Relaxed structures from a DFT study of Mo on Mg's site in MgZn3Se4 (P-43m)

They can include metastable forms and reference structures, such as a clean host or a free molecule. Learned potentials proposed many of the starting structures, and made any amorphous part.

A periodic cell (Mg5MoSe24Zn18, charge +4), relaxed in r2SCAN:
48
Lattice="-5.7376 -5.7376 5.7376 -5.7376 5.7376 5.7376 -5.7376 0 -11.4751" pbc="T T T"
Se -7.085 -1.334 -10.119
Se -7.222 1.491 -7.163
Zn -8.467 -2.751 -5.867
Mg -5.751 0.003 -5.674
Zn -8.502 2.777 -5.545
Se -10.119 -4.346 -4.383
Se -7.227 -1.498 -4.251
Se -10.011 1.427 -4.273
Zn -3.009 -0.147 -2.991
Zn -14.23 0.179 -2.98
Zn -8.588 -0.02 -2.844
Zn -11.274 2.785 -2.762
Zn -5.743 2.836 -2.836
Zn -11.598 -2.751 -2.737
Se -7.209 -4.266 -1.509
Se -9.969 -1.522 -1.485
Se -4.321 -1.453 -1.465
Se -12.89 1.49 -1.484
Se -7.232 1.475 -1.475
Se -10.012 4.31 -1.433
Zn -8.605 -2.945 -0.004
Mg -11.394 -0.009 -0.014
Mg -5.818 -0.01 0.006
Zn -8.603 2.853 -0.002
Se -7.198 4.31 1.431
Se -10.002 -4.264 1.502
Se -12.89 -1.452 1.456
Se -7.242 -1.523 1.479
Se -9.976 1.472 1.466
Se -4.323 1.487 1.476
Zn -5.612 -2.749 2.726
Zn -8.622 -0.021 2.838
Zn -11.466 2.828 2.828
Zn -5.931 2.785 2.76
Zn -14.2 -0.153 2.986
Zn -2.975 0.175 2.968
Se -9.985 -1.494 4.248
Se -4.238 -1.461 4.234
Se -7.196 1.424 4.265
Se -7.094 -4.347 4.378
Zn -8.703 2.779 5.533
Mo -5.741 -5.702 5.738
Mg -11.46 0.006 5.673
Mg -5.733 -0.027 5.732
Zn -8.745 -2.749 5.863
Se -7.231 -1.454 7.231
Se -9.985 1.495 7.158
Se -10.132 -1.323 10.115

A periodic cell (Mg5MoSe24Zn18, charge +2, atomic moments summing to 1.8 μB), relaxed in r2SCAN:
48
Lattice="-5.7376 -5.7376 5.7376 -5.7376 5.7376 5.7376 -5.7376 0 -11.4751" pbc="T T T"
Se -7.219 1.493 -7.18
Zn -8.554 -2.828 -5.806
Mg -5.746 0.004 -5.701
Zn -8.571 2.854 -5.651
Se -10.059 -4.314 -4.327
Se -7.228 -1.492 -4.269
Se -10.001 1.451 -4.277
Se -12.961 -1.458 -4.249
Zn -2.916 -0.079 -2.919
Zn -8.597 -0.013 -2.859
Zn -11.373 2.851 -2.85
Zn -5.735 2.85 -2.852
Zn -11.531 -2.829 -2.821
Se -7.219 -4.273 -1.498
Se -9.995 -1.5 -1.487
Se -4.298 -1.461 -1.471
Se -12.913 1.495 -1.496
Se -7.215 1.466 -1.472
Se -10.013 4.286 -1.45
Zn -8.603 -2.894 -0.006
Mg -11.441 0 -0.019
Mg -5.769 0 0.014
Zn -8.604 2.856 -0.005
Se -1.417 -1.404 1.415
Se -7.198 4.286 1.443
Se -9.989 -4.271 1.49
Se -12.913 -1.459 1.466
Se -7.214 -1.501 1.48
Se -9.993 1.465 1.464
Se -4.298 1.495 1.49
Zn -5.678 -2.828 2.815
Zn -11.474 2.848 2.844
Zn -5.835 2.853 2.843
Zn -14.296 -0.079 2.912
Zn -8.612 -0.013 2.852
Zn -2.902 0.09 2.903
Se -4.247 -1.458 4.242
Se -7.151 -4.314 4.32
Se -9.982 -1.491 4.263
Se -7.208 1.452 4.27
Zn -8.639 2.852 5.644
Mo -5.74 -5.723 5.738
Mg -11.464 0.003 5.696
Mg -5.736 -0.01 5.734
Zn -8.656 -2.828 5.799
Se -9.991 1.493 7.176
Zn -8.567 0.092 8.562
Se -10.06 -1.397 10.058

A periodic cell (Mg5MoSe24Zn18), relaxed in r2SCAN:
48
Lattice="-5.7376 -5.7376 5.7376 -5.7376 5.7376 5.7376 -5.7376 0 -11.4751" pbc="T T T"
Zn -8.588 0.017 -8.618
Se -7.202 1.492 -7.212
Zn -8.601 -2.861 -5.754
Mg -5.735 0.017 -5.744
Zn -8.609 2.886 -5.743
Se -10.034 -4.295 -4.32
Se -7.202 -1.463 -4.281
Se -9.997 1.479 -4.275
Zn -11.467 -2.868 -2.885
Zn -8.6 0 -2.877
Zn -2.859 0.001 -2.872
Zn -11.456 2.892 -2.886
Se -7.206 -4.261 -1.485
Se -10.002 -1.467 -1.479
Se -4.267 -1.459 -1.477
Se -12.931 1.493 -1.488
Se -7.199 1.474 -1.476
Se -9.998 4.286 -1.473
Zn -8.6 -2.867 -0.009
Mg -11.472 0.014 -0.016
Mg -5.726 0.013 0.002
Zn -8.596 2.877 -0.009
Se -1.42 -1.413 1.422
Se -9.993 -4.261 1.468
Se -12.934 -1.458 1.461
Se -7.198 -1.467 1.463
Se -9.996 1.475 1.459
Se -4.261 1.49 1.47
Se -7.197 4.283 1.46
Zn -11.469 -2.866 2.862
Zn -5.724 -2.863 2.863
Zn -14.341 0.003 2.854
Zn -8.6 -0.001 2.862
Zn -11.468 2.872 2.857
Zn -5.734 2.885 2.87
Se -7.16 -4.293 4.294
Se -9.997 -1.465 4.266
Se -4.254 -1.452 4.254
Se -7.2 1.478 4.259
Mo -5.728 -5.719 5.724
Zn -8.593 -2.867 5.731
Mg -11.464 0.018 5.73
Mg -5.728 0.013 5.728
Zn -8.585 2.89 5.724
Se -7.199 -1.457 7.2
Se -9.99 1.493 7.193
Zn -8.593 0.019 8.592
Se -10.032 -1.411 10.032

A periodic cell (Mg5MoSe24Zn18, atomic moments summing to 1.6 μB), relaxed in r2SCAN with forces of up to 0.19 eV/Å left:
48
Lattice="-5.7376 -5.7376 5.7376 -5.7376 5.7376 5.7376 -5.7376 0 -11.4751" pbc="T T T"
Se -7.186 1.474 -7.209
Zn -8.615 -2.887 -5.752
Zn -8.565 2.893 -5.754
Mg -5.726 0.009 -5.734
Se -10.058 -4.334 -4.344
Se -7.216 -1.468 -4.291
Se -9.999 1.522 -4.281
Zn -11.46 -2.896 -2.905
Zn -8.599 0.021 -2.893
Zn -2.865 -0.004 -2.858
Zn -11.483 2.93 -2.885
Se -7.214 -4.261 -1.496
Se -9.993 -1.472 -1.501
Se -4.286 -1.458 -1.479
Se -15.642 -1.426 -1.547
Se -12.917 1.495 -1.489
Se -7.196 1.479 -1.478
Se -9.991 4.29 -1.473
Zn -8.6 -2.862 -0.011
Mg -11.452 0.007 -0.029
Mg -5.746 0.002 0.01
Zn -8.591 2.88 -0.01
Se -9.985 -4.26 1.478
Se -12.913 -1.453 1.462
Se -7.204 -1.478 1.482
Se -1.512 -1.376 1.498
Se -9.991 1.477 1.457
Se -4.285 1.483 1.471
Se -7.203 4.296 1.46
Zn -14.341 -0.006 2.844
Zn -11.477 2.871 2.845
Zn -11.451 -2.856 2.873
Zn -5.747 -2.891 2.899
Zn -8.583 0.023 2.872
Zn -2.922 0.038 2.918
Zn -5.722 2.917 2.859
Se -7.164 -4.324 4.338
Se -9.982 -1.455 4.273
Se -4.289 -1.468 4.288
Se -7.202 1.528 4.273
Zn -8.599 -2.88 5.744
Mg -11.469 0.019 5.722
Mg -5.73 0.041 5.729
Mo -5.705 5.625 5.692
Zn -8.619 2.92 5.754
Se -7.169 -1.467 7.171
Se -10.008 1.492 7.198
Zn -8.529 0.055 8.53

A periodic cell (Mg5MoSe24Zn18, atomic moments summing to 3.3 μB), relaxed in r2SCAN:
48
Lattice="-5.7376 -5.7376 5.7376 -5.7376 5.7376 5.7376 -5.7376 0 -11.4751" pbc="T T T"
Se -10.04 -1.509 -7.169
Se -7.233 1.499 -7.205
Mg -5.772 0.005 -5.763
Zn -8.609 -2.922 -5.735
Zn -8.604 2.943 -5.749
Se -12.887 -1.51 -4.322
Se -7.218 -1.477 -4.287
Se -10.009 1.53 -4.291
Se -9.93 -4.345 -4.201
Zn -14.239 0.024 -2.96
Zn -2.936 -0.02 -2.961
Zn -11.448 -2.907 -2.882
Zn -8.606 0.024 -2.906
Zn -11.475 2.936 -2.884
Se -9.994 -1.458 -1.498
Se -4.288 -1.447 -1.492
Se -12.908 1.486 -1.496
Se -7.201 1.474 -1.489
Se -9.997 4.276 -1.45
Se -7.16 -4.256 -1.433
Zn -8.591 -2.845 -0.014
Mg -11.452 0.011 -0.017
Mg -5.744 0.014 0.001
Zn -8.6 2.857 -0.008
Se -10.034 -4.248 1.41
Se -7.207 4.28 1.436
Se -12.911 -1.451 1.472
Se -7.196 -1.463 1.478
Se -1.532 -1.372 1.526
Se -9.991 1.468 1.475
Se -4.287 1.491 1.476
Zn -11.455 -2.866 2.861
Zn -5.74 -2.904 2.864
Zn -14.263 -0.034 2.945
Zn -8.577 0.018 2.886
Zn -2.952 0.029 2.94
Zn -11.476 2.867 2.857
Zn -5.727 2.937 2.863
Se -7.265 -4.338 4.185
Se -9.979 -1.471 4.269
Se -7.187 1.531 4.274
Mo -5.731 -5.725 5.728
Zn -8.586 -2.911 5.715
Mg -11.427 0.005 5.75
Mg -5.728 0.032 5.728
Zn -8.598 2.942 5.729
Se -9.962 1.497 7.19
Se -9.93 -1.373 9.926

A periodic cell (Mg5MoSe24Zn18, charge -2, atomic moments summing to 3.3 μB), relaxed in r2SCAN:
48
Lattice="-5.7376 -5.7376 5.7376 -5.7376 5.7376 5.7376 -5.7376 0 -11.4751" pbc="T T T"
Se -7.062 -1.306 -10.145
Se -7.181 1.517 -7.213
Zn -9.221 -3.507 -6.234
Zn -8.62 2.905 -5.769
Mg -5.839 -0.035 -5.707
Se -7.288 -1.518 -4.304
Se -9.989 1.51 -4.275
Se -9.915 -4.262 -3.996
Zn -14.204 -0.085 -2.987
Zn -5.835 -2.787 -2.861
Zn -8.539 -0.003 -2.913
Zn -3.011 -0.028 -2.94
Zn -11.48 2.966 -2.95
Zn -11.431 -2.812 -2.813
Se -12.879 1.455 -1.571
Se -7.203 1.5 -1.458
Se -7.2 -4.217 -1.365
Se -4.317 -1.466 -1.444
Se -10.004 -1.363 -1.429
Se -10.029 4.257 -1.414
Mg -11.496 0.072 0.032
Zn -8.618 2.858 0.025
Zn -8.6 -2.74 0.069
Mg -5.803 -0.02 0.051
Se -10.086 -4.235 1.401
Se -4.281 1.508 1.414
Se -7.177 -1.482 1.544
Se -12.96 -1.433 1.486
Se -10.042 1.524 1.519
Se -7.22 4.281 1.482
Zn -8.571 0.014 2.808
Zn -2.773 0.075 2.756
Zn -11.475 -2.844 2.87
Zn -5.699 2.885 2.879
Zn -14.288 -0.026 3.02
Zn -5.205 -3.535 3.501
Se -7.469 -4.259 4.152
Se -4.17 -1.309 4.163
Se -10.054 -1.38 4.253
Se -7.2 1.514 4.261
Mo -5.555 -5.317 5.556
Zn -8.656 -2.827 5.683
Mg -5.656 0.032 5.655
Zn -8.527 2.98 5.742
Mg -11.471 0.051 5.8
Se -7.087 -1.526 7.081
Se -9.874 1.452 7.157
Se -9.943 -1.447 9.937

A periodic cell (Mg5MoSe24Zn18, charge -4), relaxed in r2SCAN:
48
Lattice="-5.7376 -5.7376 5.7376 -5.7376 5.7376 5.7376 -5.7376 0 -11.4751" pbc="T T T"
Se -7.227 1.539 -7.239
Zn -9.234 -3.687 -6.288
Mg -11.334 -0.028 -5.872
Mg -5.875 -0.017 -5.759
Zn -8.684 2.978 -5.82
Se -7.265 -1.483 -4.272
Se -10.001 1.515 -4.303
Se -9.855 -4.322 -3.987
Zn -14.196 -0.171 -2.974
Zn -11.542 3.008 -3.02
Zn -8.567 0.028 -2.917
Zn -3.109 -0.017 -2.936
Zn -11.38 -2.9 -2.826
Zn -5.846 -2.79 -2.824
Se -12.832 1.423 -1.613
Se -4.327 -1.494 -1.407
Se -10.014 -1.361 -1.439
Se -15.786 -1.233 -1.41
Se -7.207 1.503 -1.441
Se -10.068 4.2 -1.384
Se -7.168 -4.205 -1.29
Mg -11.528 0.048 0.039
Zn -8.603 -2.712 0.072
Mg -5.775 0.001 0.066
Zn -8.638 2.843 0.07
Se -1.213 -1.158 1.208
Se -10.143 -4.193 1.347
Se -4.279 1.532 1.43
Se -13.007 -1.405 1.523
Se -7.194 -1.436 1.542
Se -10.071 1.495 1.548
Se -7.249 4.285 1.515
Zn -2.754 0.034 2.707
Zn -11.51 -2.823 2.855
Zn -8.568 0.029 2.86
Zn -5.63 2.973 2.949
Zn -14.325 -0.016 3.134
Zn -5.172 -3.695 3.487
Se -7.487 -4.298 4.083
Se -4.115 -1.347 4.096
Se -10.065 -1.391 4.266
Se -7.161 1.516 4.27
Mo -5.552 -5.194 5.537
Zn -8.646 -2.892 5.635
Zn -8.447 3.024 5.782
Mg -11.451 0.037 5.862
Se -7.052 -1.584 7.051
Se -9.79 1.427 7.12

A periodic cell (Mg5MoSe24Zn18, charge -4, atomic moments summing to 1.6 μB), relaxed in r2SCAN:
48
Lattice="-5.7376 -5.7376 5.7376 -5.7376 5.7376 5.7376 -5.7376 0 -11.4751" pbc="T T T"
Se -6.979 -1.224 -10.217
Se -7.202 1.509 -7.216
Zn -9.255 -3.777 -6.287
Mg -11.309 -0.057 -5.891
Zn -8.645 2.928 -5.817
Mg -5.846 -0.021 -5.723
Se -7.268 -1.475 -4.256
Se -9.988 1.498 -4.31
Se -9.981 -4.245 -3.986
Zn -14.173 -0.111 -3.023
Zn -11.502 2.981 -3.017
Zn -8.559 0.034 -2.892
Zn -3.034 0.036 -2.858
Zn -11.433 -2.815 -2.787
Zn -5.85 -2.778 -2.814
Se -12.817 1.452 -1.621
Se -4.321 -1.479 -1.41
Se -10.009 -1.318 -1.396
Se -7.202 1.535 -1.434
Se -10.044 4.239 -1.406
Se -7.229 -4.206 -1.333
Mg -11.521 0.099 0.048
Zn -8.612 -2.702 0.079
Mg -5.784 0.002 0.064
Zn -8.627 2.898 0.071
Se -10.11 -4.203 1.395
Se -4.288 1.51 1.442
Se -13 -1.396 1.492
Se -7.189 -1.446 1.545
Se -7.241 4.32 1.531
Se -10.057 1.536 1.55
Zn -2.77 0.016 2.747
Zn -8.572 0.031 2.843
Zn -11.502 -2.797 2.852
Zn -5.665 2.913 2.921
Zn -14.375 0.024 3.014
Zn -5.185 -3.82 3.487
Se -4.121 -1.413 4.1
Se -7.499 -4.237 4.216
Se -10.101 -1.341 4.249
Se -7.159 1.494 4.272
Mo -5.489 -5.38 5.474
Zn -8.694 -2.828 5.684
Mg -11.49 0.072 5.83
Zn -8.446 3.008 5.763
Se -7.054 -1.544 7.044
Se -9.812 1.451 7.076
Se -9.933 -1.385 9.934

A periodic cell (Mg5MoSe24Zn18, charge -3, atomic moments summing to 2.4 μB), relaxed in r2SCAN:
48
Lattice="-5.7376 -5.7376 5.7376 -5.7376 5.7376 5.7376 -5.7376 0 -11.4751" pbc="T T T"
Se -7.001 -1.248 -10.187
Se -7.205 1.494 -7.197
Zn -9.242 -3.629 -6.29
Mg -11.356 -0.04 -5.853
Zn -8.644 2.897 -5.774
Mg -5.833 -0.034 -5.708
Se -7.275 -1.488 -4.271
Se -10.002 1.485 -4.286
Se -9.937 -4.229 -3.977
Zn -14.202 -0.069 -2.987
Zn -11.48 2.984 -2.983
Zn -8.553 0.016 -2.887
Zn -3.02 0.039 -2.885
Zn -11.453 -2.837 -2.787
Zn -5.832 -2.777 -2.842
Se -12.838 1.467 -1.592
Se -15.668 -1.438 -1.538
Se -7.208 -4.203 -1.354
Se -4.311 -1.457 -1.435
Se -10.022 -1.347 -1.413
Se -7.2 1.525 -1.443
Se -10.026 4.247 -1.405
Mg -11.508 0.086 0.046
Zn -8.605 -2.718 0.065
Mg -5.796 -0.01 0.057
Zn -8.613 2.884 0.06
Se -10.099 -4.21 1.393
Se -7.187 -1.465 1.539
Se -12.993 -1.41 1.49
Se -10.043 1.53 1.539
Se -4.294 1.49 1.455
Se -7.229 4.32 1.522
Zn -8.569 0.02 2.831
Zn -2.773 0.017 2.771
Zn -11.49 -2.81 2.859
Zn -5.687 2.9 2.894
Zn -14.34 0.02 3.021
Zn -5.177 -3.801 3.42
Se -4.179 -1.397 4.11
Se -7.506 -4.207 4.202
Se -10.078 -1.362 4.255
Se -7.167 1.5 4.264
Mo -5.497 -5.319 5.474
Zn -8.702 -2.831 5.717
Zn -8.458 3.027 5.723
Mg -11.484 0.062 5.804
Se -7.092 -1.531 7.091
Se -9.806 1.448 7.05

A periodic cell (Mg5MoSe24Zn18, charge -1, atomic moments summing to 0.7 μB), relaxed in r2SCAN with forces of up to 0.24 eV/Å left:
48
Lattice="-5.7376 -5.7376 5.7376 -5.7376 5.7376 5.7376 -5.7376 0 -11.4751" pbc="T T T"
Se -7.183 1.477 -7.211
Zn -8.575 2.893 -5.768
Zn -8.64 -2.9 -5.722
Mg -5.731 0.011 -5.74
Se -10.064 -4.341 -4.339
Se -7.213 -1.456 -4.279
Se -10 1.515 -4.275
Zn -11.439 -2.897 -2.914
Zn -5.741 -2.851 -2.88
Zn -8.598 0.031 -2.886
Zn -2.838 0.033 -2.853
Zn -11.498 2.919 -2.876
Se -15.647 -1.451 -1.557
Se -7.209 -4.251 -1.482
Se -4.277 -1.45 -1.487
Se -9.992 -1.45 -1.487
Se -12.932 1.489 -1.477
Se -7.186 1.486 -1.478
Se -9.991 4.288 -1.468
Zn -8.597 -2.841 -0.01
Mg -11.47 0.013 -0.019
Mg -5.73 0.006 0.006
Zn -8.591 2.887 -0.012
Se -9.987 -4.251 1.464
Se -12.922 -1.451 1.471
Se -7.203 -1.46 1.476
Se -1.52 -1.405 1.512
Se -10 1.488 1.456
Se -4.267 1.479 1.454
Se -7.203 4.288 1.456
Zn -14.359 0.033 2.836
Zn -5.707 2.896 2.849
Zn -5.76 -2.901 2.906
Zn -11.449 -2.843 2.86
Zn -8.589 0.031 2.866
Zn -2.913 0.021 2.913
Se -7.145 -4.338 4.33
Se -4.296 -1.472 4.295
Se -9.987 -1.443 4.262
Se -7.205 1.518 4.268
Zn -8.568 -2.894 5.705
Mg -11.469 0.017 5.728
Mg -5.732 0.035 5.731
Mo -5.707 5.593 5.701
Zn -8.611 2.919 5.763
Se -7.167 -1.472 7.166
Se -10.011 1.489 7.192
Zn -8.548 0.029 8.538

A periodic cell (Mg5MoSe24Zn18, charge -1, atomic moments summing to 2.3 μB), relaxed in r2SCAN:
48
Lattice="-5.7376 -5.7376 5.7376 -5.7376 5.7376 5.7376 -5.7376 0 -11.4751" pbc="T T T"
Se -7.224 1.48 -7.22
Mg -5.758 0.009 -5.779
Zn -8.613 2.937 -5.781
Zn -8.623 -2.937 -5.711
Mg -11.464 0.015 -5.747
Se -12.892 -1.511 -4.317
Se -7.206 -1.46 -4.288
Se -10.01 1.521 -4.292
Se -9.955 -4.357 -4.227
Zn -11.43 -2.926 -2.896
Zn -5.741 -2.859 -2.874
Zn -14.271 -0.012 -2.93
Zn -8.602 0.039 -2.907
Zn -2.91 -0.002 -2.943
Zn -11.511 2.937 -2.903
Se -4.272 -1.454 -1.492
Se -15.696 -1.376 -1.513
Se -9.999 -1.434 -1.496
Se -12.923 1.477 -1.489
Se -7.186 1.483 -1.489
Se -9.995 4.269 -1.465
Se -7.167 -4.242 -1.425
Zn -8.598 -2.812 -0.014
Mg -11.472 0.013 -0.013
Mg -5.722 0.013 -0.006
Zn -8.597 2.866 -0.012
Se -10.029 -4.239 1.406
Se -7.201 4.269 1.448
Se -12.927 -1.45 1.472
Se -7.194 -1.44 1.474
Se -1.492 -1.36 1.486
Se -9.999 1.477 1.467
Se -4.273 1.476 1.469
Zn -5.774 -2.928 2.886
Zn -11.447 -2.843 2.851
Zn -14.291 0 2.925
Zn -8.577 0.039 2.887
Zn -2.927 -0.017 2.911
Zn -5.691 2.929 2.883
Se -7.25 -4.357 4.214
Se -4.3 -1.517 4.301
Se -9.985 -1.449 4.268
Se -7.186 1.525 4.283
Mo -5.723 -5.713 5.719
Zn -8.576 -2.926 5.696
Mg -11.438 0.01 5.762
Zn -8.586 2.942 5.771
Se -9.975 1.484 7.207

A periodic cell (Mg5MoSe24Zn18, charge +1, atomic moments summing to 0.9 μB), relaxed in r2SCAN:
48
Lattice="-5.7376 -5.7376 5.7376 -5.7376 5.7376 5.7376 -5.7376 0 -11.4751" pbc="T T T"
Zn -8.608 0.056 -8.6
Se -7.201 1.481 -7.199
Zn -8.576 -2.848 -5.783
Mg -5.729 0.004 -5.724
Zn -8.592 2.859 -5.706
Se -10.043 -4.299 -4.333
Se -7.211 -1.479 -4.281
Se -10.001 1.46 -4.276
Zn -11.492 -2.862 -2.861
Zn -2.886 -0.057 -2.894
Zn -8.597 -0.009 -2.872
Zn -11.424 2.874 -2.873
Zn -5.73 2.857 -2.863
Se -7.216 -4.274 -1.501
Se -9.996 -1.49 -1.488
Se -4.282 -1.471 -1.475
Se -12.924 1.485 -1.497
Se -7.205 1.464 -1.476
Se -10 4.282 -1.471
Zn -8.601 -2.883 -0.011
Mg -11.455 0 -0.025
Mg -5.747 -0.001 0.004
Zn -8.601 2.861 -0.01
Se -9.982 -4.273 1.483
Se -12.918 -1.472 1.453
Se -7.205 -1.489 1.468
Se -9.996 1.465 1.457
Se -4.273 1.482 1.47
Se -7.194 4.276 1.45
Zn -5.702 -2.85 2.839
Zn -11.473 2.856 2.845
Zn -14.309 -0.051 2.866
Zn -8.606 -0.01 2.852
Zn -5.769 2.864 2.851
Se -4.244 -1.456 4.239
Se -7.153 -4.299 4.305
Se -9.989 -1.479 4.261
Se -7.2 1.459 4.257
Se -4.308 4.306 4.309
Mo -5.732 -5.73 5.726
Mg -11.467 0.005 5.708
Mg -5.731 -0.006 5.728
Zn -8.612 2.861 5.684
Zn -8.621 -2.856 5.755
Se -7.157 4.31 7.146
Se -7.213 -1.465 7.213
Se -9.993 1.48 7.185
Zn -8.584 0.043 8.577

A periodic cell (Mg5MoSe24Zn18, charge +1, atomic moments summing to 2.5 μB), relaxed in r2SCAN:
48
Lattice="-5.7376 -5.7376 5.7376 -5.7376 5.7376 5.7376 -5.7376 0 -11.4751" pbc="T T T"
Se -7.204 1.484 -7.19
Zn -8.601 -2.881 -5.779
Mg -5.738 -0.001 -5.716
Zn -8.555 2.894 -5.708
Se -10.062 -4.351 -4.347
Se -12.908 -1.475 -4.302
Se -7.232 -1.492 -4.288
Se -9.999 1.512 -4.284
Zn -11.492 -2.884 -2.882
Zn -8.607 -0.002 -2.884
Zn -2.899 -0.039 -2.871
Zn -11.438 2.904 -2.866
Zn -5.726 2.858 -2.85
Se -7.22 -4.269 -1.495
Se -9.997 -1.499 -1.505
Se -4.312 -1.456 -1.471
Se -15.646 -1.402 -1.547
Se -12.911 1.494 -1.498
Se -7.214 1.463 -1.474
Se -9.997 4.29 -1.462
Zn -8.605 -2.879 -0.003
Mg -11.438 0.003 -0.033
Mg -5.773 -0.001 0.028
Zn -8.604 2.861 -0.004
Se -9.992 -4.27 1.489
Se -12.897 -1.453 1.466
Se -7.214 -1.502 1.501
Se -1.553 -1.387 1.532
Se -9.993 1.464 1.468
Se -4.302 1.492 1.488
Se -7.214 4.293 1.457
Zn -11.484 2.857 2.844
Zn -5.719 -2.884 2.877
Zn -14.313 -0.041 2.866
Zn -8.603 -0.001 2.879
Zn -5.775 2.902 2.855
Zn -2.959 0.074 2.956
Se -7.156 -4.347 4.346
Se -9.982 -1.486 4.283
Se -4.299 -1.475 4.293
Se -7.211 1.513 4.278
Mg -11.473 0.006 5.713
Mg -5.734 0.038 5.733
Zn -8.651 2.897 5.708
Mo -5.731 5.584 5.725
Zn -8.614 -2.875 5.772
Se -10.003 1.487 7.188
Zn -8.51 0.071 8.509

A periodic cell (Mg5MoSe24Zn18, charge +3, atomic moments summing to 0.9 μB), relaxed in r2SCAN:
48
Lattice="-5.7376 -5.7376 5.7376 -5.7376 5.7376 5.7376 -5.7376 0 -11.4751" pbc="T T T"
Se -7.222 1.496 -7.168
Zn -8.513 -2.802 -5.834
Mg -5.749 0.007 -5.687
Zn -8.556 2.829 -5.602
Se -10.107 -4.309 -4.368
Se -12.843 4.34 -4.362
Se -7.229 -1.496 -4.265
Se -10.007 1.441 -4.27
Zn -2.983 -0.134 -2.969
Zn -11.554 -2.804 -2.791
Zn -8.588 -0.019 -2.848
Zn -11.34 2.845 -2.827
Zn -5.738 2.845 -2.841
Se -7.217 -4.265 -1.507
Se -9.983 -1.512 -1.488
Se -4.312 -1.462 -1.462
Se -12.896 1.493 -1.495
Se -7.22 1.469 -1.472
Se -10.013 4.298 -1.439
Zn -8.601 -2.911 -0.004
Mg -11.416 -0.004 -0.021
Mg -5.793 -0.004 0.015
Zn -8.605 2.853 -0.004
Se -7.2 4.299 1.433
Se -9.993 -4.262 1.499
Se -12.898 -1.459 1.457
Se -7.224 -1.513 1.484
Se -9.987 1.468 1.465
Se -4.315 1.495 1.487
Zn -5.654 -2.805 2.782
Zn -8.62 -0.019 2.843
Zn -11.471 2.842 2.835
Zn -5.87 2.847 2.816
Zn -2.95 0.145 2.946
Zn -14.232 -0.134 2.962
Se -4.24 -1.467 4.236
Se -9.982 -1.493 4.26
Se -7.198 1.44 4.26
Se -7.103 -4.31 4.361
Se -4.379 4.347 4.365
Zn -8.65 2.823 5.593
Mo -5.742 -5.714 5.74
Mg -11.462 0.007 5.683
Mg -5.732 -0.017 5.732
Zn -8.695 -2.8 5.826
Se -7.228 -1.461 7.229
Se -9.986 1.494 7.164
Zn -8.52 0.143 8.519

A periodic cell (Mg5MoSe24Zn18, charge -1, atomic moments summing to 2.6 μB), relaxed in r2SCAN:
48
Lattice="-5.7376 -5.7376 5.7376 -5.7376 5.7376 5.7376 -5.7376 0 -11.4751" pbc="T T T"
Se -7.218 1.554 -7.21
Zn -9.17 -3.452 -6.235
Mg -5.863 -0.021 -5.708
Zn -8.624 2.938 -5.723
Se -7.3 -1.534 -4.323
Se -9.996 1.517 -4.274
Se -9.878 -4.334 -4.034
Zn -3.053 -0.082 -2.977
Zn -14.199 -0.05 -2.995
Zn -11.474 2.98 -2.951
Zn -5.84 -2.793 -2.873
Zn -8.534 -0.013 -2.923
Zn -5.73 2.865 -2.855
Zn -11.42 -2.842 -2.821
Se -12.871 1.459 -1.575
Se -9.994 -1.402 -1.456
Se -15.732 -1.337 -1.476
Se -7.213 1.489 -1.46
Se -7.195 -4.228 -1.373
Se -4.338 -1.458 -1.437
Se -10.043 4.261 -1.403
Mg -11.471 0.056 0.017
Zn -8.635 2.836 0.02
Zn -8.591 -2.756 0.072
Mg -5.812 -0.004 0.072
Se -1.327 -1.276 1.326
Se -10.083 -4.246 1.401
Se -12.931 -1.436 1.494
Se -10.04 1.509 1.524
Se -4.296 1.545 1.458
Se -7.228 4.282 1.457
Se -7.164 -1.503 1.553
Zn -8.559 0.003 2.8
Zn -2.787 0.087 2.765
Zn -5.749 2.929 2.895
Zn -14.244 -0.083 3.062
Zn -5.191 -3.485 3.463
Se -7.435 -4.316 4.122
Se -4.18 -1.308 4.173
Se -10.022 -1.413 4.254
Se -7.204 1.52 4.269
Mo -5.546 -5.274 5.54
Zn -8.659 -2.852 5.688
Mg -5.673 0.04 5.673
Zn -8.531 2.998 5.727
Mg -11.453 0.039 5.781
Se -7.099 -1.546 7.095
Se -9.869 1.46 7.149

A periodic cell (Mg5MoSe24Zn18, charge -1, atomic moments summing to 0.9 μB), relaxed in r2SCAN with forces of up to 0.15 eV/Å left:
48
Lattice="-5.7376 -5.7376 5.7376 -5.7376 5.7376 5.7376 -5.7376 0 -11.4751" pbc="T T T"
Se -7.2 1.541 -7.203
Zn -9.202 -3.5 -6.256
Mg -5.837 -0.011 -5.682
Zn -8.613 2.909 -5.727
Se -7.296 -1.518 -4.316
Se -10.001 1.521 -4.274
Se -10.004 -4.267 -4.086
Zn -14.169 -0.041 -3.036
Zn -5.841 -2.784 -2.874
Zn -2.988 -0.066 -2.896
Zn -8.533 -0.003 -2.92
Zn -5.736 2.871 -2.852
Zn -11.48 2.971 -2.944
Zn -11.468 -2.777 -2.79
Se -15.656 -1.386 -1.554
Se -12.869 1.459 -1.575
Se -7.214 1.499 -1.452
Se -7.243 -4.237 -1.424
Se -4.334 -1.46 -1.425
Se -9.989 -1.39 -1.443
Se -10.048 4.272 -1.413
Mg -11.469 0.066 0.019
Zn -8.631 2.857 0.023
Zn -8.591 -2.767 0.071
Mg -5.814 -0.003 0.076
Se -1.328 -1.282 1.324
Se -10.04 -4.255 1.456
Se -7.17 -1.506 1.546
Se -12.941 -1.432 1.485
Se -10.035 1.522 1.524
Se -4.29 1.535 1.458
Se -7.221 4.297 1.473
Zn -8.554 0.007 2.795
Zn -2.786 0.076 2.776
Zn -5.747 2.903 2.886
Zn -14.32 -0.062 2.983
Zn -5.169 -3.547 3.497
Se -7.384 -4.264 4.25
Se -10.032 -1.398 4.245
Se -4.176 -1.328 4.162
Se -7.204 1.524 4.272
Mo -5.521 -5.433 5.519
Mg -5.647 0.042 5.646
Zn -8.688 -2.799 5.728
Zn -8.544 2.981 5.738
Mg -11.48 0.052 5.755
Se -7.077 -1.518 7.07
Se -9.889 1.456 7.136
